monoclinic Al2CaMgO5 (space group Cm, no. 8) by MACE-MPA-0 (machine-learned potential) -> volume 11 Å3/atom
orthorhombic AgCuI4Mg (space group Ama2, no. 40) by GFN1-xTB (tight binding) -> hole effective mass (harmonic mean over directions) 0.943 m₀, Hill shear modulus 7.92 GPa, Hill-averaged Young's modulus 20.44 GPa, highest phonon frequency at q = 0 for the cell used in the calculation 265.5 cm^-1, energy relative to the I-4 ordering 7.456 meV/atom, VRH Poisson's ratio 0.290
ε1-Cu3Ge (space group Pmmn), +2% biaxial strain in the (001) plane, other dimensions held by r2SCAN meta-GGA -> nearest-neighbor distance averaged over all atoms 2.590 Å, minimum first-shell distance around Cu 2.580 Å, maximum distance from Cu to its first-shell neighbors 2.688 Å
trigonal Ag2LiPt9 (space group P-3m1, no. 164), +0.8% (0001) biaxial strain by SevenNet-0 (machine-learned potential) -> total energy per atom referenced to zero strain 1.405 meV/atom, direction-averaged in-plane stress σip (positive for tension) 1.749 GPa